## zinc-blende AlAs (F-43m), interstitial P, charge -1
HSE06 results
remark: from a small supercell, whose images affect the defect strongly
separation of phosphorus from its 2nd nearest neighbouring arsenic atom: 3.09 angstrom
k_stretch(P–As) for the 2nd closest As atom to P: 1.5 eV/Å²